When an isolated Ru atom adsorbed on Mo(110) covered by two pseudomorphic Cu overlayers is calculated with r2SCAN+rVV10 (remark: this method missed its lab check on metal adatoms; functionals disagree on its spin; the added element's arrangement is assumed; one such structure, met by chance), the ΔE_ads relative to the free atom, after incorporation into or rearrangement of the surface is -6.442 eV. We ran r2SCAN+rVV10 on a single V adatom on Si(111), with one Cl on each top Si atom (remark: this method missed its lab check on metal adatoms; a lower site may have been missed; one such structure, met by chance) and found that its ΔE_ads relative to the free atom, after incorporation into or rearrangement of the surface is -4.005 eV.